1. Al2Pt4MnMo (P4mm, #99): PET-OMat-S (machine-learned potential) formation energy from the elements -0.6 eV per atom
2. ScYCS (P6_3mc, #186): OFR2 formation energy from the elements -1.5 eV per atom
3. GaFeU (P-62m, #189): r2SCAN (remark: doubtful) formation energy from the elements -0.2 eV per atom
4. Ta2W2Ir (I4/mmm): PET-OMat-S (machine-learned potential) formation energy from the elements -0.2 eV per atom
5. AlTl2MgCa (I-4m2, #119): PBEsol formation energy from the elements -0.2 eV per atom
6. Ga2InBP4 (Imm2, #44): HSE06 formation energy from the elements -0.2 eV per atom
7. Ga2Rh (P4/mmm, #123): HSE06 (remark: doubtful: it includes the strain energy of another functional's geometry) formation energy from the elements -0.6 eV per atom
8. Pd5NbSi (P4/mmm, #123): LDA (remark: doubtful: it includes the strain energy of another functional's geometry) formation energy from the elements -0.5 eV per atom
9. C4N5Se3 (P-1, #2): HSE06+D3(BJ) formation energy from the elements 0.5 eV per atom
10. In4AuPd7 (P-6m2, #187): PBEsol formation energy from the elements -0.5 eV per atom
11. Pb4Sc5 (C2/m, #12): PET-MAD-S 1.6 (machine-learned potential) formation energy from the elements -0.5 eV per atom
12. C12H12F4CuN2 (P-1, #2): r2SCAN+D3(BJ) formation energy from the elements -0.4 eV per atom
13. InGaSbAs (Pm): PBEsol formation energy from the elements -0.1 eV per atom
14. ZnMg3STeSe2 (Amm2, #38): vdW-DF2 formation energy from the elements -1.2 eV per atom
15. Cd3Hg2Se3TeS (Cm): PBEsol formation energy from the elements -0.4 eV per atom
16. Ga2PAs (P-3m1, #164): PBEsol formation energy from the elements 0.0 eV per atom